According to r²SCAN+rVV10//rev-vdW-DF2, chd adsorbed on Mo(110) precovered with 5.3 I per nm² (1.12 nm² cell, chd: 1,3-cyclohexadiene) (remark: the same calculation in rev-vdW-DF2 missed its lab check on clean surfaces; the layer rearranges into a higher form than its reference, and a lower one may exist) has an adsorption energy (negative if bound) of -0.65 eV and a change in adsorption energy from the clean surface (positive if weaker) of 2.39 eV. At the r²SCAN+rVV10//rev-vdW-DF2 level, AlF₂I(ads) on Ni₂Al₃(10-11) with Al termination (remark: the same calculation in rev-vdW-DF2 missed its lab check) shows an adsorption energy (negative if bound) of -2.89 eV and a formation energy (against Al(s), HF(g), HI(g) and H2(g)) of -6.36 eV. According to rev-vdW-DF2//r²SCAN+rVV10, atomic N adsorbed on GaN(0001), with three Cl for every four top Ga atoms (coverage 0.95 per nm²) (remark: not checked against measurements; the slab has an unscreened polarization field; at best metastable, as a reacted form is lower in r2SCAN+rVV10; a bond of the surface opens) has an adsorption energy (negative if bound) of -1.95 eV and an adsorption energy (against half a free N2 molecule) of 3.21 eV. According to r²SCAN+rVV10//rev-vdW-DF2, O3 adsorbed on Ir(111) precovered with 1.9 (Cp) per nm² (1.61 nm² cell) (remark: the same calculation in rev-vdW-DF2 missed its lab check on clean surfaces; includes a transfer of charge that depends on the cell, and is probably overstated; an adsorbed state may be short-lived; only a state on top of the layer, and a chemisorbed one may have been missed; it may split as it lands; the layer has a lower arrangement that the search missed) has an adsorption energy (negative if bound) of -0.99 eV. According to r²SCAN+rVV10//rev-vdW-DF2, H2O adsorbed on Ru(0001) precovered with 1.3 cod per nm² (1.59 nm² cell, cod: 1,5-cyclooctadiene) (remark: the same calculation in rev-vdW-DF2 missed its lab check on clean surfaces) has an adsorption energy (negative if bound) of -0.63 eV. According to RPBE//rev-vdW-DF2, Si₂H₆ adsorbed on Si-terminated tetragonal MoSi₂(112) precovered with 9.7 CO per nm² (cell cross-section 1.24 nm^2) (remark: the same calculation in rev-vdW-DF2 missed its lab check on clean surfaces; the surface itself rearranges; the layer has a lower arrangement that the search missed; may include a further rebuilding of the surface) has an adsorption energy (negative if bound) of 0.37 eV and a change in adsorption energy from the clean surface (positive if weaker) of 0.16 eV. At the ωB97M-V//r²SCAN+rVV10 level, Ti(OiPr)4 adsorbed on chlorinated rutile TiO2(110), with 2.6 terminal Cl and 2.6 bridging Cl per nm² (coverage 0.44 per nm², intact) (remark: not checked against measurements; partly dissociated, with a bond stretched by over 18%; depends on the slab's thickness; a bond of the surface opens) shows an adsorption energy (negative if bound) of -1.92 eV. At the r²SCAN+rVV10//rev-vdW-DF2 level, NiCl₂ on Ni-terminated δ-Ni₂Si(100) (b < a < c setting) with 11.5 H nm⁻² preadsorbed (cell cross-section 1.05 nm^2) (remark: the same calculation in rev-vdW-DF2 missed its lab check on clean surfaces) shows an adsorption energy (negative if bound) of -2.49 eV and a change in adsorption energy from the clean surface (positive if weaker) of 1.20 eV.